Simulation summary

Calculations on FeCoB [Fmmm, #69] with PBEsol yield a DOS within ~0.2 eV of E$_{F}$ of 0.823 states/eV per atom, a spin polarization P close to the Fermi level of -19.56 % and a largest single-site spin moment (m$_{max}$) of 1.771 μB. Calculations on GeBiInS$_{4}$ [I$\bar{4}$m2, #119] with LDA yield a DOS within ~0.2 eV of E$_{F}$ of 0.133 states/eV per atom. Calculations on Cu3PdN [Pm-3m] (-1.5% biaxial strain in the (110) plane) with PBEsol yield a DOS within ~0.2 eV of E$_{F}$ of 0.108 states/eV per atom, an E(ε) − E(0) of 4.454 meV per atom and a mean in-plane stress σ$_{∥}$ (positive = tensile) of -4.378 GPa. Calculations on TiGe$_{2}$TaO$_{6}$ [Fm$\bar{3}$m, #225] with PBE yield a DOS within ~0.2 eV of E$_{F}$ of 0.436 states/eV per atom. With PBE, we obtain for Hf2TiRuN4 [Pmmm] (pressurized to 6 GPa) a DOS within ~0.2 eV of E$_{F}$ of 0.468 states/eV per atom. Calculations on CuPt-ordered Ga$_{2}$AsSb [R3m, #160] (+1.5% strain applied along the [0001] axis) with PBEsol yield a DOS within ~0.2 eV of E$_{F}$ of 0.024 states/eV per atom, an E(ε) − E(0) of 1.854 meV per atom and a σ (uniaxial, tension positive) of 1.603 GPa. With r2SCAN, we obtain for Si$_{2}$GeSn [P$\bar{6}$m2, #187] a DOS within ~0.2 eV of E$_{F}$ of 0.105 states/eV per atom. With PBEsol, we obtain for ZrMoCoSi$_{2}$ [I$\bar{4}$m2, #119] ((001) plane strained biaxially by +1%, remaining dimensions unchanged) a DOS within ~0.2 eV of E$_{F}$ of 1.033 states/eV per atom, a spin polarization P close to the Fermi level of -25.72 %, a largest single-site spin moment (m$_{max}$) of 0.721 μB, an E(ε) − E(0) of 3.390 meV per atom and a mean in-plane stress σ$_{∥}$ (positive = tensile) of 3.553 GPa. Calculations on HfNiGe$_{2}$ [Pmc2$_{1}$, #26] with LDA yield a DOS within ~0.2 eV of E$_{F}$ of 0.562 states/eV per atom. Calculations on ZrN [P6$_{3}$/mmc, #194] with vdW-DF-cx yield a DOS within ~0.2 eV of E$_{F}$ of 0.369 states/eV per atom. Calculations on Mo$_{2}$Rh [Fm$\bar{3}$m, #225] (at 3 GPa) with PBEsol yield a DOS within ~0.2 eV of E$_{F}$ of 1.029 states/eV per atom and an avg. Fermi velocity v$_{F}$ of 3.988 10⁵ m/s. Calculations on CoNi$_{2}$Si$_{6}$ [Immm, #71] with r²SCAN+rVV10 yield a DOS within ~0.2 eV of E$_{F}$ of 0.126 states/eV per atom. Calculations on AuBiSe$_{2}$ [P3m1, #156] with PBE+D3(BJ) yield a DOS within ~0.2 eV of E$_{F}$ of 0.257 states/eV per atom and an avg. Fermi velocity v$_{F}$ of 4.385 10⁵ m/s. With PBE, we obtain for an atomically thin sheet of SnSTe a DOS within ~0.2 eV of E$_{F}$ of 0.666 states/eV per atom. Calculations on MoAl$_{2}$ [P4/mmm, #123] with PBEsol yield a DOS within ~0.2 eV of E$_{F}$ of 0.492 states/eV per atom and an avg. Fermi velocity v$_{F}$ of 4.279 10⁵ m/s. Calculations on Mo3Al [Immm] with WC yield a DOS within ~0.2 eV of E$_{F}$ of 0.746 states/eV per atom and an avg. Fermi velocity v$_{F}$ of 3.822 10⁵ m/s. Calculations on IrCoAl4 [Cmmm] (+0.75% uniaxial strain along [100]) with PBE yield a DOS within ~0.2 eV of E$_{F}$ of 0.418 states/eV per atom. With MS2, we obtain for Zr$_{6}$FeTe$_{2}$ [P$\bar{6}$2m, #189] a DOS within ~0.2 eV of E$_{F}$ of 0.780 states/eV per atom. In the lab, CoPd3 (phase not stated) shows an ordered moment of 1.92 μB (for Co, neutron diffraction). With TPSS, we obtain for L12 CoPd$_{3}$ a DOS within ~0.2 eV of E$_{F}$ of 1.565 states/eV per atom, an avg. Fermi velocity v$_{F}$ of 2.547 10⁵ m/s, a spin polarization P close to the Fermi level of -68.36 % and a largest single-site spin moment (m$_{max}$) of 2.058 μB. With PBEsol, we obtain for rock salt ScN [Fm$\bar{3}$m, #225] (uniaxial [110] strain of -2.4%, laterally clamped) a DOS within ~0.2 eV of E$_{F}$ of 0.033 states/eV per atom, an E(ε) − E(0) of 9.786 meV per atom and a σ (uniaxial, tension positive) of -11.34 GPa. Calculations on CSi2 [P-3m1] with GFN1-xTB (tight binding) (remark: doubtful: it relaxed to a cell whose proportions differ from the given one's by over 8%) yield a DOS within ~0.2 eV of E$_{F}$ of 0.162 states/eV per atom. With PBE, we obtain for HfMoC [P3m1, #156] a DOS within ~0.2 eV of E$_{F}$ of 0.650 states/eV per atom and an avg. Fermi velocity v$_{F}$ of 2.178 10⁵ m/s. Calculations on Pt3Zn3Sn2 [Pmm2] with PBEsol yield a DOS within ~0.2 eV of E$_{F}$ of 0.346 states/eV per atom. With PBE, we obtain for PdNiSi$_{2}$ [P2$_{1}$/m, #11] ((001) plane strained biaxially by +4.5%, remaining dimensions unchanged) a DOS within ~0.2 eV of E$_{F}$ of 0.338 states/eV per atom, an E(ε) − E(0) of 54.38 meV per atom and a mean in-plane stress σ$_{∥}$ (positive = tensile) of 12.52 GPa. Calculations on L12 LuAl$_{3}$ with PBEsol yield a DOS within ~0.2 eV of E$_{F}$ of 0.339 states/eV per atom. With PBEsol, we obtain for D022 TaAl3 [I4/mmm] a DOS within ~0.2 eV of E$_{F}$ of 0.157 states/eV per atom and an avg. Fermi velocity v$_{F}$ of 3.429 10⁵ m/s. With WC, we obtain for RuOs [Cmmm] (on the lattice of RuFe) a DOS within ~0.2 eV of E$_{F}$ of 1.559 states/eV per atom, an avg. Fermi velocity v$_{F}$ of 3.974 10⁵ m/s and a largest single-site spin moment (m$_{max}$) of 0.000 μB. Calculations on CuInSe$_{2}$ [R3m, #160] with PBE+D2 yield a DOS within ~0.2 eV of E$_{F}$ of 0.154 states/eV per atom and an avg. Fermi velocity v$_{F}$ of 2.866 10⁵ m/s. Calculations on MoGeSi [Cmmm, #65] (+2.4% strain applied along the [001] axis) with revPBE (remark: doubtful) yield a DOS within ~0.2 eV of E$_{F}$ of 0.133 states/eV per atom. Calculations on TiPd$_{4}$AlI$_{2}$ [Imm2, #44] ((001) plane strained biaxially by +2.4%, remaining dimensions unchanged) with LDA yield a DOS within ~0.2 eV of E$_{F}$ of 0.710 states/eV per atom. Calculations on YPt5 [P6/mmm] with rSCAN yield a DOS within ~0.2 eV of E$_{F}$ of 0.679 states/eV per atom. With revTPSS, we obtain for CuInTe2 [R3m] a DOS within ~0.2 eV of E$_{F}$ of 0.113 states/eV per atom.